Simulation summary

Formula	Theory	Remark	Forward activation barrier from the adsorbed reactant [eV]
dissociation of SiI2CH3* into SiICH3* and I* on Si-terminated hexagonal MoSi2(10-11)	RPBE//rev-vdW-DF2	the surface itself rearranges	0.13